Computed values

Compound & Symmetry & Case & Theory & Remark & Result \\
\hline
O vacancy filled by one H in amorphous In-Ga-Zn oxide, In:Ga:Zn atomic ratio 1:1:4 & - & mean over sites & hybrid DFT (HSE06) & a learned potential made the glass; not checked against measurements & insertion energy per H into the vacancy from H2 gas, empty charge state 0, filled charge state +1, E_F = CBM (negative means favourable) -0.29 eV; insertion energy per H into the vacancy from H2 gas, empty charge state +2, filled charge state +1, E_F = CBM (negative means favourable) -0.76 eV \\
tin-doped GaAs (F-43m) with a dopant concentration of 6.9×10²⁰ atoms/cm³ (3.12% of the gallium replaced) & - & periodic array of neutral dopants, at the undoped r2SCAN lattice, no spin-orbit coupling & LAK on r2SCAN geometries & not checked against measurements & doped-to-undoped band velocity ratio at the Fermi surface, corrected for supercell band folding 0.96; unfolded spectral weight at the Fermi wave vector k_F 78 %; Sn-projected weight of the band at E_F 10 %; wavefunction weight of the undoped band on the replaced atom at k_F 1.9 % \\
Ti & P63/mmc & Bi on Ti's site at the I2 stacking fault on (0001) & DFT (r2SCAN) & this method missed its lab check & Δγ per 1% of sites (dilute random solution estimate) -41.8 mJ/m² \\
•C≡Si_3 centre near the polar-face 4H-SiC/SiO2 interface & - & 0.8 Å into the 4H-SiC from interface 2, the C face, (000-1), of 4H-SiC against SiO2, total charge 0, reaction: C-F + H2O → C-OH + HF & r2SCAN+rVV10 + transition-state theory with a kT/h prefactor & one path at one site in one model; an end point may not be fully relaxed; the reactants have a lower arrangement; not checked against measurements & order of magnitude, log10(k/s⁻¹), of the forward rate with zero-point vibrational energy correction at 125 °C -34.2; order of magnitude, log10(k/s⁻¹), of the forward rate with zero-point vibrational energy correction at 400 °C -14.7 \\
clean silicon (001) 2×1 surface under an equibiaxial in-plane strain of −3.0% & - & reaction C (adatom) + Si (top layer) → C (top layer) + Si (adatom) (an adatom's exchange into the top layer), 2.22 nm² cell & r2SCAN+rVV10 & - & zero-point energy difference between transition state and initial state -0.04 eV; zero-point correction to ΔE_rxn -0.01 eV \\
gaseous CoH(NH2)Cp(CO) & - & - & ωB97X-D3(BJ) & - & dipole moment 2.17 D \\
the reaction Ru(CH2CHCHCH2)(PhEt)* + O* → Ru(CH2CHCHCH2)* + cyclo[C(CH2CH3)(O)CHCHCHCHCH]* on Ru(0001) & - & PhEt: ethylbenzene & r2SCAN+rVV10//rev-vdW-DF2 & this method puts whole depositions too far uphill & ΔE_rxn (species adsorbed separately) 0.37 eV \\
the reaction cyclo[CH(SiI)CHCHCHCH]* → (Cp)* + SiI* on Si-terminated tetragonal MoSi2(112) & - & - & rev-vdW-DF2 & this method missed its lab check & transition-state energy relative to the adsorbed reactant 0.85 eV \\
amorphous SiO2 with 4.1 OH per 100 Å² of surface & - & acetic acid adsorbed, 1.45 nm² cell & HSE06-D3(BJ)//r2SCAN+rVV10 & not checked against measurements; one patch of a glass that a learned potential made; the slab has a lower form & energy of molecular adsorption, with negative values meaning bound -1.12 eV \\
gaseous ZnCl2(NCMe) & - & NCMe: acetonitrile & PBE0-D3(BJ) & - & dipole moment 9.42 D; energy of the highest occupied molecular orbital -7.94 eV; theoretical HOMO/LUMO gap, ΔE_H-L 6.82 eV; zero-point vibrational energy (ZPVE) 128.5 kJ mol⁻¹; entropy at 298 K and standard pressure 425 J/(mol K); strongest IR band position (harmonic) 2433 cm^-1 \\
polar orthorhombic (space group No. 29, Pca2_1) Hf0.5Zr0.5O2 containing Mo on 12.5% of cation sites and compensating cation-site vacancies on 6.25% of cation sites & - & stress-free, one quasi-random Zr14Hf12Mo4O64 cell & r2SCAN+rVV10 & - & cell volume normalised by the number of cation sites 34.29 Å3; ⟨δ_polar⟩ of the anions from fluorite sites 0.183 Å \\
zircon-type hafnium(IV) silicate & - & P_Si, charge -2, spin 1/2, about C1 symmetry, nucleus: O with 1 Si at 1.66 Å and 2 Hf at 2.06 to 2.30 Å, 2.88 Å from the atom with the most spin & PBEsol on HSE06 geometries & this charge is never the stable one & ¹⁷O A_iso -14.5 MHz; anisotropic ¹⁷O hyperfine coupling constant b (A∥ = a + 2b) -1.85 MHz; ¹⁷O quadrupolar coupling constant C_Q 2.88 MHz; atomic spin population (Voronoi partitioning) 0.017 electrons \\
low-density amorphous InGaZnO4 (4.75 g/cm³) & - & In atom (bonded to 5 O; 3.44 Å from the defect) at interstitial H (charge -1; as H on metal; nearest metals Ga at 1.6 Å, Ga at 2.0 Å, Ga at 2.8 Å, Zn at 3.3 Å and In at 3.4 Å) & DFT (r2SCAN) & not checked against measurements; a learned potential made the glass; usually not the lowest form at this charge; without the cell's charged background, about 0.2 eV higher per unit of positive charge; with the core hole its sign may differ & initial-state In 1s core-level binding energy shift relative to the In average in the defect-free film 0.13 eV; initial-state ΔBE(In 1s) vs. the same atom without the defect -0.13 eV \\
the aqueous reaction H2O + SiH2(SiH3)2 → SiH(OH)(SiH3)2 + H2 & - & undissociated molecules at 1 mol/L in pure water, no explicit solvent & ωB97M-V/C-PCM//B3LYP-D4 & checked against only a few measurements & Gibbs free energy of reaction at 25 °C -48.6 kJ mol⁻¹ \\
tungsten monocarbide (WC) & P-6m2 & freestanding 1.28-nm-thick (0001)-oriented thin film, 9 atomic layers, both faces W-terminated & PBEsol on rescaled r2SCAN geometries & not checked against measurements & energy per atom relative to the bulk crystal at 0 K (excess atoms referenced to W metal) 0.369 eV atom⁻¹; nominal-area surface energy γ (0 K, excess atoms at the chemical potential of bulk W metal) 3.64 J/m² \\
otherwise H-covered Si(001)-(2×1) with SB steps (rebonded) & - & reaction Si2H6(g) → Si2H5* + H* (dissociative adsorption) at the two atoms of the upper terrace's last dimer (bare Si and bare Si), 4.73 nm² cell & r2SCAN+rVV10 & a bare dimer is flat rather than buckled in some state & R(Si-Si) in the transition-state geometry, new bond 2.92 Å; d(H–Si) at the TS (bond formed) 1.62 Å; R(Si-H) in the transition-state geometry, bond broken 1.68 Å; lower bound on the TS imaginary frequency 106 cm^-1 \\